Computed values

Crystal & Space group & System & Method & Remark & Result \\
\hline
amorphous oxide of In and Zn in the atomic ratio 2:1 & - & O atom (bonded to 1 In and 2 Zn at 1.91 to 2.30 Å), defect-free, melt-quenched sample 5 & r2SCAN with semicore states & such values missed their lab check; a learned potential made the glass & quadrupole coupling C_Q of ¹⁷O 4.50 MHz \\
amorphous GeSe2 & - & reaction Se-Se + CH3OH → Se-OCH3 + H-Se of one molecule with one Se-Se bond, at one 2.34 Å bond picked as typical, with the attacked Se bonded to 1 Se and 1 Ge, and the leaving Se to 1 Se and 1 Ge at an angle of 98° to the bond & r2SCAN+rVV10 & this method missed its lab check on reaction energies; a learned potential made the glass; counted from a lower form of the glass & reaction energy (from the free gas and the empty glass, negative if favourable) 1.00 eV \\
the aqueous cleavage of the Si-N bond of Si(NH2)2(OH)-NHSiH3 (a cluster model of silicon nitride) by water & - & 2 further explicit waters, in pure water, associative path & PBE0-D3(BJ)/SMD//B3LYP-D4 & this method missed its lab check & Gibbs energy of the reactant complex relative to the separated reactants (25 °C) 4.8 kJ/mol; Gibbs energy of the first transition state relative to the separated reactants (Si-O forms and 2 H transfers, 25 °C) 54.9 kJ/mol; Gibbs energy of the first intermediate relative to the separated reactants (adduct, 25 °C) -6.3 kJ/mol; Gibbs energy of the second transition state relative to the separated reactants (H transfer, 25 °C) 27.2 kJ/mol; Gibbs energy of the second intermediate relative to the separated reactants (adduct, 25 °C) 29.5 kJ/mol; Gibbs energy of the third intermediate relative to the separated reactants (adduct, 25 °C) 16.9 kJ/mol \\
amorphous La2Si2O7 network & - & reaction La-O + NH3 → La-NH2 + H-O of one molecule with one La-O bond, at one 2.16 Å bond picked for a low transition state and for a low product, with the attacked La bonded to 6 O, and the leaving O to 3 La at angles of 127° and 138° to the bond, at the transition state & r2SCAN+rVV10 & a learned potential made the glass; the attacked bond doesn't fully break & Bader charge of the attacked La 2.21 e; Bader charge of the leaving O -1.35 e; Bader charge of the molecule's N -1.43 e; Bader charge of the transferred H 0.56 e \\
monoclinic Ga2O3 & - & complex of a beryllium-for-gallium substitution and a vacant oxygen site, charge +1, at a 4-fold site of Ga and a 3-fold site of O, Cs symmetry, local vibrational mode: the 2nd highest of 2 & DFT-r2SCAN & - & share of the mode's kinetic energy (on the defect's Be) 0.65; share of the mode's kinetic energy (on an O 1.58 Å from the defect's Be) 0.12; share of the mode's kinetic energy (on an O 1.56 Å from the defect's Be, the higher in share of 2 such) 0.07; share of the mode's kinetic energy (on an O 1.56 Å from the defect's Be, the lower in share of 2 such) 0.06 \\
amorphous In-Ga-Zn oxide (In:Ga:Zn = 3:2:1) & - & Ga atom (bonded to 4 O; 2.45 Å from the defect) at an O vacancy (charge 0; the missing O was bonded to 1 In, 1 Ga and 1 Zn; nearest metals In at 1.8 Å, Ga at 2.5 Å, Zn at 2.6 Å, Zn at 2.7 Å and In at 3.3 Å) & DFT-r2SCAN & not checked against measurements; a learned potential made the glass; it may ionize in a larger cell; with the core hole its sign may differ & initial-state Ga 1s binding-energy shift (relative to its element's mean in the defect-free film) 0.32 eV; initial-state Ga 1s binding-energy shift (relative to the same atom without the defect) 0.41 eV \\
thermal ALD of NiAl on Al-terminated NiAl(100) from Ni(dmap)2, then AlCl3, then H2 & - & doses: 10 Pa for 2 s then 100 Pa for 10 s then 100 Pa for 10 s, with 5 s purges, dmap: 1-dimethylamino-2-propoxide & a mean-field microkinetic model on r2SCAN+rVV10//rev-vdW-DF2 (worse than guessing on published processes) & this model missed its lab check; growth from the precursor alone may be false; the precursor already loosens a ligand as it lands; the model has no sink for the precursor's carbon, so any that stays limits growth; saturation is unsure, as dense layers rebuild the surface; unlimited, CVD-like growth from an endless supply of gas, off the film's composition, with solid Al2O3 favoured; not yet steady & net Al growth per cycle (200 °C) 0.036 atoms/nm²; net Ni growth per cycle (200 °C) 220 atoms/nm²; net Al growth per cycle (400 °C) 0.65 atoms/nm²; net Ni growth per cycle (400 °C) 49000 atoms/nm² \\
InGaZnO4 & P2/m, #10 & complex of a native oxygen interstitial and a native oxygen interstitial, ordered-cation model, N↑ − N↓ equivalent to 0 μB at q = 0 and 1 μB at q = -1, q = 0 not in its lowest-energy configuration but a metastable one & HISS & a lower electronic state was found; it has rearranged away from the named sites; one charge is never the lowest (negative U); the pair isn't bound at some charges; from an extrapolated curve; such values missed their lab check & relaxation energy (charge -1, from the geometry of charge 0) 5.05 eV \\
reaction Ru(cymene)(tmm)* → Ru(tmm)* + cymene* on Ru(0001) precovered with 10.1 H per nm² & - & 1.59 nm² cell, cymene: p-cymene, tmm: trimethylenemethane & optB88-vdW//rev-vdW-DF2 & the same calculation in rev-vdW-DF2 missed its lab check on clean surfaces' barriers; the search may have missed a lower arrangement of the layer; DFT didn't follow the whole path & activation barrier from the adsorbed reactant 1.08 eV \\
Al2SiO5/GaN(0001) interface with a nearby nitrogen vacancy & - & 0.8 Å into the GaN from interface 2, the N face, (000-1), of GaN against Al2SiO5, total charge +1, reaction: among the atoms of the N vacancy + H2, a step that breaks Ga-H and Si-H and forms Ga-H and Si-H & HISS & one path at one site in one model; not checked against measurements & reaction energy (final less initial state) 0.00 eV \\
monoclinic ZrO2 & P21/c & La on Zr's site next to N on O's site, charge 0, at a 4-fold site of O, C1 symmetry & HSE06 at r2SCAN's lattice & - & bond length N-O (at the defect) 1.487 Å \\
SiH3(NMe2) adsorbed on fluorinated bixbyite In2O3(111), with 10.1 F per nm² & - & not dissociated, surface concentration 0.56E14 cm-2 & r2SCAN+rVV10 & one of several forms of this termination & net Bader charge on the adsorbate 0.22 e; vacuum level shift on adsorption -0.71 eV \\
α-cristobalite SiO2(101) with 4.9 F per nm², then modified (O replaced by 2 F: 0.6 per nm²) & - & recoil ejection of Si from the surface, kick along the outward normal to the Si atom and not to its ligands, which has 2 Si-O and 2 Si-F bonds to the surface or its ligands and lies 1.00 Å below the highest atom, 1.63 nm² cell at 0 K, one trajectory after a recoil of 20.26 eV & r2SCAN molecular dynamics & - & angle of its flight from the normal (as the SiF2 comes clear) 16 degrees; kinetic energy of its lateral motion (as the SiF2 comes clear) 0.16 eV; kinetic energy of its rotation and vibration (as the SiF2 comes clear) 3.46 eV; kinetic energy of the slab (as the SiF2 comes clear) 1.21 eV; largest displacement in the slab (as the SiF2 comes clear) 0.46 Å \\
reactant adduct in the vapor-phase protolysis step Ta(CH3)3Cl2 + HCOOH → Ta(HCOO)(CH3)3Cl + HCl & - & 2S+1 = 1 & ωB97X-D3(BJ) & - & entropy at 298 K and 1 bar relative to the separated reactants -165.2 J/(mol K); total Hirshfeld charge on the first reactant's atoms -0.13 e \\
reaction Pt(CH3)3(Cp)* → Pt(cyclo[CCHCHCHCH])(CH3)3* + H* on Si-terminated PtSi(011) (axes b < a < c) precovered with 17.7 Pt per nm² & - & in-plane cell area 1.58 nm² & r2SCAN+rVV10//rev-vdW-DF2 & the same calculation in rev-vdW-DF2 missed its lab check on clean surfaces' barriers; the surface itself rearranges & energy of the transition state relative to the gas-phase reactant -1.17 eV \\
AlN (space group P6_3mc) doped with 6.7×10²⁰ cm⁻³ of Te replacing 1.39% of the N atoms & - & dopants neutral and periodically arranged, cell fixed at undoped r2SCAN, Wyckoff site symmetry m, no SOC & TASK on r2SCAN geometries & not checked against measurements & share of the conduction band edge on Te 0.4 %; spin splitting of the conduction band edge (minority minus majority) -0.169 eV \\
Si-rich a-SiN:H with 13 at.% H (Si52N56H16 model) & - & reaction Si-Si + NH3 → Si-NH2 + H-Si of one molecule with one Si-Si bond, at one 2.43 Å bond picked for a low transition state, with the attacked Si bonded to 3 N and 1 Si, and the leaving Si to 1 H, 2 N and 1 Si at angles of 106°, 110° and 117° to the bond, in the product & r2SCAN+rVV10 & the glass is a bond-switching model; other bonds change too & distance from the attacked Si to the leaving Si 3.28 Å; distance from the attacked Si to the molecule's N 1.78 Å; distance from the molecule's N to the transferred H 2.37 Å; distance from the leaving Si to the transferred H 1.48 Å \\
aqueous-phase H3O⁺-mediated hydrolysis of the Si–O linkage in phosphosilicate glass modeled as the SiF3-OPO(OH)2 cluster & - & associative attack at 1 molar etchant, with 3 more water molecules included explicitly & ωB97M-V/C-PCM//B3LYP-D4 & this method missed its lab check; probably too high, as the hydronium must stay beside the bond & Gibbs energy of the first intermediate relative to the separated reactants (adduct, 25 °C) 12.4 kJ/mol \\
gas-phase proton-transfer reaction WBr5 + CH3OH → W(CH3O)Br4 + HBr & - & - & ωB97X-D3(BJ) & - & activation entropy at 298 K and 1 bar (from separated reactants, doublet path) -169.3 J/(mol K); zero-point contribution to the activation enthalpy (from separated reactants, doublet path) -10.1 kJ/mol \\
zincblende AlP & - & hydrogen at an interstitial site, defect charge of -1 & r2SCAN + T-matrix & not checked against measurements; the defect's scattering is probably a little low; a charged defect's resonance can depend on the cell's size & lowest resonant phonon-scattering frequency (sharp or broad, from the scattering phase shifts) 2.2 THz \\
gaseous SbMe2(NHtBu) & - & name: (tert-butylamido)dimethylantimony & r2SCAN-D4//ωB97X-D3(BJ) & not checked against measurements & vertical ionization energy 7.87 eV; adiabatic ionization energy 7.13 eV \\
ordered Mg0.75Cd0.25Te & P-43m, #215 & tantalum-for-magnesium substitution, alloy with an ordered atomic arrangement & DFT-HSE06 & - & distance from the Ta atom to its nearest neighbour, Te (charge 0) 2.76 Å; displacement of the Ta atom from the lattice site (charge 0) 0.08 Å; distance from the Ta atom to its nearest neighbour, Te (charge -1) 2.76 Å; displacement of the Ta atom from the lattice site (charge -1) 0.33 Å \\
ordered Hf0.5Zr0.5O2 & Pc, #7 & complex of a tantalum-for-hafnium substitution and an yttrium-for-zirconium substitution, polar orthorhombic phase, Hf and Zr in alternate (001) planes, charge -1, spin 1/2, about C1 symmetry, nucleus: Ta with 7 O at 1.95 to 2.29 Å, part of the defect and with the most spin & DFT-HSE06 & - & net spin on the atom (in its Voronoi cell) 0.691 electrons; net s spin on the atom (in its PAW sphere) 0.086 electrons; net p spin on the atom (in its PAW sphere) 0.001 electrons; net d spin on the atom (in its PAW sphere) 0.685 electrons; net f spin on the atom (in its PAW sphere) 0.001 electrons \\
Ge & - & complex of substitutional sulfur and substitutional antimony, at the measured lattice, charge +1, atom: Ge with 1 S at 2.39 Å and 3 Ge at 2.44 to 2.47 Å, 2.4 Å from the defect & r2SCAN ΔSCF & such values missed their lab check; one k-point can split like atoms by about 0.3 eV; less sure, as charge may have moved towards the hole & core-level Ge 2p binding-energy shift (relative to the perfect crystal) 0.71 eV; final-state (screening) part of the Ge 2p shift (relative to the perfect crystal) 0.01 eV \\
reactant complex of the gas-phase abstraction Ru(EtCp)(dmpd) + F → Ru(CH3C(CH2)CHC(CH2)CH2)(EtCp) + HF & - & doublet; dmpd: 2,4-dimethylpentadienyl & PBE0-D3(BJ)//ωB97X-D3(BJ) & not checked against measurements & enthalpy at 298 K relative to the separated reactants -223.0 kJ/mol \\
interstitial-type N defect near the boundary of a SiO2 layer on Si3N4 & - & d = 1.2 Å from interface 1 into a-SiO2, bonding: 1 N (q = +3), 3 Si (q = -3), EF = VBM of a-Si3N4, reference: molecular N2 & HISS & one site in one model; includes a wider rearrangement of the stack; the defect moves or rebonds away from this site; not checked against measurements & formation energy (charge -2) 9.13 eV \\
adsorbate-free Al (111) facet & - & surface Al atom (bonded to 8 Al, and to 2 O of the adsorbate; 0.2 Å above the adsorbate-free surface's top heavy atom) beside reacted dicobalt hexacarbonyl tert-butylacetylene (rearranged), surface coverage 0.91 nm⁻² & r2SCAN on r2SCAN+rVV10 geometries & other products may be lower & Bader charge of Al (ground state) 1.03 e; Bader charge of Al (with the core hole, counting its charge) 0.15 e \\
zircon (ZrSiO4) & - & complex of a nitrogen-for-oxygen substitution and a vacant oxygen site, charge 0, spin 1/2, about Cs symmetry, nucleus: Zr with 1 N at 2.11 Å and 7 O at 2.14 to 2.34 Å, 3.55 Å from the atom with the most spin & r2SCAN on HSE06 geometries & this charge is never the stable one; the isotropic part lacks core polarization; in a test radical the isotropic part was over 25% off the all-electron value & axial ⁹¹Zr hyperfine coupling b (A∥ = a + 2b) -4.21 MHz \\
RuSi & Pm-3m, #221 & vacancy-mediated iridium diffusion, Ru-substitutional, in a pair with V_Ru, rich limits at Δμi = 0 or zero vacancy formation energy, whichever is reached first, without other compounds & optB86b-vdW on r2SCAN geometries & the same calculation in r2SCAN missed its lab check; an upper bound; diffusion in real samples may be far faster & activation energy of diffusion with equilibrium vacancies (Ru-rich) 4.96 eV; activation energy of diffusion with equilibrium vacancies (Si-rich) 4.36 eV \\
substitutional Ru on Sc sites at the Al3Sc(111)/TiN(111) interface (Ti-terminated TiN) & - & area per solute 0.87 nm², supercell with 1:4 surface cells, rotation angle 0°, in-plane strains in TiN of -3.4% and -3.4% & RPBE & the same calculation in r2SCAN missed its lab check; an idealized interface, with no sites tried inside the TiN; the conductor would break within itself first & Rice-Wang change in the work of separation per solute atom (negative if embrittling) (solute on the TiN fracture surface) 2.37 eV \\
Pt(111) (clean surface) & - & ordered monolayer of the alcohol C18H38O (R-OH → RO* + ½ H2, R = octadecyl), grafting density 3.75 molecules/nm², 1 per simulation cell & rev-vdW-DF2 & this kind of calculation missed its lab check; such changes were mostly too negative & change in work function on coating -1.12 eV \\
amorphous La2O3 network & - & reaction La-O + H2O → La-OH + H-O of one molecule with one La-O bond, for one 2.34 Å bond chosen as representative, with 7 O around the La under attack and 4 La around the leaving O, at 96°, 102° and 102° to the bond & r2SCAN+rVV10 & barely checked against measurements; a learned potential made the glass; other bonds change too; probably about 0.2 eV too low, to judge by coupled cluster on molecules; the search is unsure in glasses with a metal; the attacked bond doesn't fully break & transition-state energy (relative to the free gas and the empty glass) 0.20 eV \\